DFT results

Task: estimate the ωB97M-V//ωB97X-D3(BJ) result for the dissociation of ZrOCl2⁻ into ZrOCl and Cl⁻ in the gas phase (remark: not checked against measurements).
Answer: dissociation energy D_0 3.55 eV

Task: estimate the DFT-r2SCAN result for B-substituted AlN in the layered hexagonal phase, kept flat, with B at 8.33% cation-site occupancy (clamped to the wurtzite phase's (0001) plane at 0% biaxial strain, one quasi-random Al44B4N48 cell) (remark: not checked against measurements).
Answer: relative energy with respect to the wurtzite film 400.1 meV per formula unit

Q: What does transition-state theory on rev-vdW-DF2//r²SCAN+rVV10 give for the reaction C2H3O2* → CH3* + CO2 at a full inhibitor layer of acetic acid (bound by AcOH → C2H3O2* + ½ H2; 6.7 per nm²) on clean Cu(111) (1.48 nm² cell) (remark: r2SCAN+rVV10 missed its lab check on layers' densities and losses; a surface atom is also pulled from its site; faster ways of decomposing weren't searched; with estimated vibrations)?
A: The log10(net TOF / s⁻¹) at 150 °C, without competing reactions is -15.5, the log10(net TOF / s⁻¹) at 250 °C, without competing reactions is -10.0, the log10(net TOF / s⁻¹) at 350 °C, without competing reactions is -6.3 and the log10(net TOF / s⁻¹) at 450 °C, without competing reactions is -3.6.

Q: What does ωB97X-D3(BJ) give for the transition state of the gas-phase reaction Si(OCH3)3(CH2CH2CH3) + cyclo[CH2SiH2CH2SiH2] → Si(OCH3)2(CH2CH2CH3)(CH2SiH2CH2SiH2OCH3) (singlet path; second reactant: a molecular model of a carbosilane ring of two Si; surface modeled: a low-k organosilicate)?
A: The magnitude of the imaginary wavenumber is 192 cm^-1 and the Hirshfeld fragment charge (first reactant) is 0.16 e.

Q: What does CCSD(T)//ωB97X-D3(BJ) give for the homogeneous gas reaction PtCl2(CO)2 + SiCl3 → PtCl(CO)2 + SiCl4 (abstraction route) (remark: the same calculation in ωB97M-V missed its lab check on transition metals' reaction enthalpies; strong spin-orbit coupling is left out)?
A: The enthalpy of reaction at 298 K is -130.3 kJ mol⁻¹.

Task: estimate the LAK on r²SCAN geometries result for an In atom (neighbours O at 2.14, 2.14, 2.17, 2.25, 2.28 and 2.47 Å; nearest metal Zn at 3.02 Å; 5.07 Å from the defect) at an O vacancy (charge +1; the missing O was bonded to 1 In and 2 Ga; nearest metals Ga at 1.7 Å, In at 2.2 Å, Ga at 2.5 Å, Zn at 3.0 Å and Ga at 3.5 Å) in amorphous InGaZnO4 of low density (5.53 g/cm³) (remark: a learned potential made the glass; it may ionize in a larger cell; this form is never the stable one in HSE06).
Answer: spin-up minus spin-down s-electron count in the atomic PAW sphere 0.002 electrons, p-projected spin density integrated over the atomic PAW sphere 0.001 electrons and d-projected spin population within the atomic PAW sphere 0.000 electrons

Q: What does rev-vdW-DF2 give for cyclo[C(CH2CH3)CH2CH2CH2CH] adsorbed on Ru(10-15) (remark: this method missed its lab check)?
A: The adsorption energy E_ads (negative = bound) is -2.17 eV and the formation energy w.r.t. CH4(g) + H2(g) is 3.71 eV.

Q: What does ωB97M-V//ωB97X-D3(BJ) give for the gas-phase dissociation SnBrI2 → SnBrI + I (remark: not checked against measurements)?
A: The energy required to break the bond at T = 0 K is 0.88 eV.

Task: estimate the RPBE-D3//r²SCAN+rVV10 result for Cl2 adsorbed on bare anatase TiO2(101) (coverage 0.86 per nm², intact) (remark: not checked against measurements).
Answer: adsorption energy (negative if bound) -0.31 eV

Task: estimate the scalar-relativistic CCSD(T) result for an isolated pair of neutral Rh and Pd atoms (lowest electronic state found, relative to the separate atoms) (remark: not checked against measurements; less sure, as one determinant describes the pair poorly).
Answer: two-body interaction energy at 0.45 Å separation 4026.6 eV, two-body interaction energy at 0.5 Å separation 2967.0 eV, two-body interaction energy at 1.5 Å separation 18.63 eV, two-body interaction energy at 1.8 Å separation 2.583 eV, two-body interaction energy at 2 Å separation -0.445 eV and two-body interaction energy at 2.2 Å separation -1.020 eV

Task: estimate the RPBE ΔSCF on r²SCAN+rVV10 geometries result for a surface O atom (bonded to 3 Ir, and to Hf of the adsorbate; 0.2 Å above the adsorbate-free surface's top heavy atom) beside intact adsorbed HfCp(NMe2)3 on p(2×2)-O/Ir(111) (0.25 ML, fcc hollow) (coverage 0.98 per nm²) (remark: its lab check passed, but had no case like this).
Answer: binding energy of the O 1s photoemission line (zero at the Fermi level, calibrated using one measured line) 530.21 eV

Q: What does ωB97M-V//r²SCAN+rVV10 give for the reaction O-H* + ZnEt2 → O-ZnEt* + C2H6 (first ligand exchange) on hydroxylated ZnO (wurtzite) (0001), 5.6 bridging OH/nm^2 (1.08 nm² cell) (remark: not checked against measurements; the polar slab has an unscreened field)?
A: The adsorption energy prior to reaction, negative for binding is -1.34 eV, the reaction energy from separated reactants to separated products, best site found is -1.39 eV and the reaction energy ΔE, separated reactants → adsorbed products (before desorption) is -1.80 eV.

Q: What does r²SCAN+rVV10 with HSE06 band edges give for the Mg(B) defect in h-BN (remark: such peaks were too low in GaN; this method missed its lab check on levels)?
A: The emission maximum assuming radiative electron capture by a center of charge 0 is 2.74 eV.

Q: What does r²SCAN+rVV10 give for the reaction Si-O + H2 → Si-H + H-O of one molecule with one Si-O bond in a-SiO2 (1 OH per 6 Si, Si36O75H6 supercell) (at one 1.62 Å bond picked as typical, with the attacked Si bonded to 4 O, and the leaving O to 2 Si at an angle of 131° to the bond, at the transition state) (remark: the glass is a bond-switching model)?
A: The imaginary frequency ω_i of the unstable mode in an otherwise rigid glass is 996 cm^-1, the distance between the attacked Si and the leaving O is 1.82 angstrom, the d(Si–H) between the attacked atom and the attacking atom from the molecule is 1.63 angstrom, the distance between the attacking H of the molecule and the transferred H is 1.18 angstrom and the internuclear distance r from the migrating H to the leaving-group O is 1.11 angstrom.

Q: What does transition-state theory on r²SCAN+rVV10 give for MoOCl4 adsorbed on a full inhibitor layer of ethanol (bound by EtOH + OH* → C2H5O* + H2O; 5.4 per nm²), less one molecule per cell, on a-Al2O3 slab with 7.2 surface OH per nm² (1.11 nm² cell) (remark: not checked against measurements; one patch of a glass that a learned potential made; the slab has a lower form; with estimated vibrations)?
A: The activation energy for molecular desorption from the Arrhenius equation at 400 °C is 0.82 eV, the log10 of the prefactor of molecular desorption in s⁻¹ at 400 °C is 17.5, the log10 of the first-order rate constant for molecular desorption in s⁻¹ at 250 °C is 9.5, the log10 of the first-order rate constant for molecular desorption in s⁻¹ at 400 °C is 11.3 and the log10 of the first-order rate constant for molecular desorption in s⁻¹ at 550 °C is 12.4.

Task: estimate the DFT-PBEsol result for P on O's site in MgO [Fm-3m] (charge -1).
Answer: onsite force constant Φ_ii of the phosphorus atom along any direction 23.0 eV/Å²

Q: What does PBE0-D3(BJ)//ωB97X-D3(BJ) give for the gas-phase dissociative electron attachment e⁻ + SeMe(vinyl) → Se(vinyl) + CH3⁻ (remark: not checked against measurements)?
A: The thermodynamic threshold energy at 0 K is 2.64 eV.

Task: estimate the PBE0-D3(BJ) result for gaseous CCl4.
Answer: μ 0.00 D, E_HOMO -9.08 eV, calculated HOMO-LUMO separation 7.44 eV, zero-point vibrational energy (ZPVE) 25.2 kJ mol⁻¹, standard molar entropy S°_m(298 K) 310 J/(mol K) and harmonic frequency of the mode with the highest IR intensity 787 cm^-1

Task: estimate the LAK + Boltzmann transport with a constant mean free path result for B2 YCd [Pm-3m] (r2SCAN structure) (remark: the same calculation in r2SCAN missed its lab check).
Answer: apparent carrier concentration from the magnitude of the mean Hall coefficient at 295 K 3.83 ×10²² cm⁻³ and Hall mobility per nm of mean free path at 295 K 1.25 cm² V⁻¹ s⁻¹

Q: What does DFT-r2SCAN give for the (C(i)–N(i)) defect complex in Si (charge 0, Cs symmetry, local vibrational mode: the 4th highest of 6, shared by the defect's N and C)?
A: The harmonic wavenumber is 731 cm^-1, the harmonic vibrational frequency with the defect's ¹⁴N replaced by ¹⁵N is 718 cm^-1 and the ω_harm (¹²C → ¹³C at the defect's C) is 716 cm^-1.

Q: What does DFT-PBEsol give for tetragonal ZrO2:Ce (P42/nmc, Ce at 6.25% of cations) (clamped to the polar phase's (001) plane at 0% biaxial strain, in its own lowest orientation, one quasi-random Zr30Ce2O64 cell) (remark: the same calculation in r2SCAN+rVV10 missed its lab check)?
A: The energy difference from the polar Pca2_1 film, E − E_film(Pca2_1) is 21.6 meV per formula unit.

Q: What does HSE06 on r²SCAN geometries give for an In atom (bonded to 5 O at 2.03 to 2.32 Å) in a-In-Zn-O (cation ratio In:Zn = 1:2) (defect-free, quenched sample 1) (remark: such values missed their lab check, which had only other elements; a learned potential made the glass; the sign means little, as η is near 1)?
A: The ¹¹⁵In C_Q is -329 MHz.

Q: What does unimolecular rate theory on ωB97M(2)//PBE0-D3(BJ) give for gaseous AlH2(dmap) (10 Pa in 100 Pa of N2, dmap: 1-dimethylamino-2-propoxide) (remark: the same calculation in ωB97M-V missed its lab check on main-group rates)?
A: The log10(k_tot/s⁻¹) for one-step unimolecular decomposition at 100 °C is -20.3, the log10(k_tot/s⁻¹) for one-step unimolecular decomposition at 200 °C is -13.2, the log10(k_tot/s⁻¹) for one-step unimolecular decomposition at 300 °C is -8.5, the log10(k_tot/s⁻¹) for one-step unimolecular decomposition at 400 °C is -5.1 and the T at which k_uni,tot = 0.01 s⁻¹ (one-step decomposition) is 520 °C.

Q: What does r²SCAN+rVV10 give for one triplet O2 molecule in Si40O40N18C10H14 model of amorphous SiOCN with 11 at.% hydrogen (remark: not checked against measurements; the glass is a bond-switching model; the search can miss sites where the gas takes an electron or reacts)?
A: The median lowest-site insertion energy E_ins (5 cells, free-gas reference, negative = bound) is -0.31 eV and the E_sol + ΔZPE (lowest-energy site, free-gas reference, negative if bound, median of 5 cells) is -0.29 eV.

Q: What does r²SCAN-D4//ωB97X-D3(BJ) give for the gas-phase dissociative electron attachment e⁻ + BMe2(PH3) → BMe2⁻ + PH3 (remark: not checked against measurements)?
A: The thermodynamic threshold energy at 0 K is 1.16 eV.

Q: What does ωB97M-V//PBE0-D3(BJ) give for the gas-phase reaction BMe3(NHMe2) → BMe3 + HNMe2 (remark: this method missed its lab check)?
A: The bond-breaking enthalpy at 298 K is 76.8 kJ mol⁻¹, the Gibbs free energy of reaction at 298 K and 1 bar is 18 kJ mol⁻¹, the Gibbs free energy of reaction at 500 K and 1 bar is -20 kJ mol⁻¹ and the Gibbs free energy of reaction at 700 K and 1 bar is -57 kJ mol⁻¹.

Task: estimate the DFT-r2SCAN result for one O atom captured by the Al monovacancy in CuAl2 [I4/mcm, tetragonal] (remark: not checked against measurements).
Answer: log₁₀(N_vac/N_host) for a trapped O fraction of 0.5 at T = 100 °C -4.6, log₁₀(N_vac/N_host) for a trapped O fraction of 0.5 at T = 400 °C -2.9 and log₁₀(N_vac/N_host) for a trapped O fraction of 0.5 at T = 800 °C -2.1

Q: What does RPBE//rev-vdW-DF2 give for the AlI* → Al* + I* step on the (110) surface of IrAl with mixed Al/Ir termination (remark: this method puts whole depositions too far uphill)?
A: The reaction energy E_rxn, non-interacting separate adsorbates is 0.63 eV.

Q: What does transition-state theory on ωB97M-V//r²SCAN+rVV10 give for the reaction N-H* + MoO2Cl2 → N-MoO2Cl* + HCl at a full inhibitor layer of acetic acid (bound by AcOH + NH2* → C2H3O2* + NH3; 4.3 per nm²), less one molecule per cell, on amorphous Si3N4 with 4.3 NH2 and 4.3 NH per nm² (1.16 nm² cell, gas at 10 Pa) (remark: not checked against measurements; its edge-sharing tetrahedra may be unusually reactive; one patch of a glass that a learned potential made; the slab has a lower form; with estimated vibrations)?
A: The Arrhenius activation energy of the reaction from the adsorbed state at 400 °C is 1.31 eV, the log10 of the rate constant from the adsorbed state in s⁻¹ at 400 °C is 3.4, the log10(k_rev/s⁻¹) at 400 °C is 9.8, the E_A (Arrhenius) for volatile product desorption at 400 °C is 0.36 eV, the 400 °C desorption rate constant of the gaseous product, as log10(k/s⁻¹) is 12.7 and the log10 of the fraction of impinging molecules that react at 400 °C is -3.9.

Q: What does r²SCAN+rVV10 give for the reaction Si-O + HBr → Si-Br + H-O of one molecule with one Si-O bond in Si2N2O with an amorphous structure (at one 1.64 Å bond picked as typical, with the attacked Si bonded to 1 O and 3 N, and the leaving O to 2 Si at an angle of 126° to the bond) (remark: a learned potential made the glass; other bonds change too)?
A: The reaction-energy zero-point correction ΔZPE (free gas and pristine glass as reference) is 0.16 eV.

Q: What does ωB97M-V/SMD//B3LYP-D4 give for the aqueous oxidation of the Si-Si bond of Si(SiH3)(SnH3)(OH)-SiH3 (a cluster model of SiGeSn) by HO2⁻ (3 further explicit waters, etchant at 1 mol/L, multistep oxidation) (remark: this method missed its lab check)?
A: The ΔE_elec of the reactant complex vs. separated reactants is -74.3 kJ mol⁻¹, the TS1 electronic energy relative to the free reactants (Si-O bond forms) is -38.5 kJ mol⁻¹, the electronic energy of the intermediate relative to the separated reactants (with the bond whole) is -60.3 kJ/mol, the electronic energy of the second transition state relative to the separated reactants (Si-O forms, Si-Si breaks, O-O breaks and 3 H transfers) is -24.1 kJ/mol and the electronic energy of the product complex relative to the isolated reactants is -591.1 kJ mol⁻¹.

Q: What does r²SCAN with semicore states give for an In atom (bonded to 6 O at 2.12 to 2.30 Å) in amorphous In-Ga-Zn oxide (In:Ga:Zn = 10:1:1) (defect-free, quenched sample 3) (remark: such values missed their lab check, which had only other elements; a learned potential made the glass)?
A: The ¹¹⁵In C_Q is -150 MHz.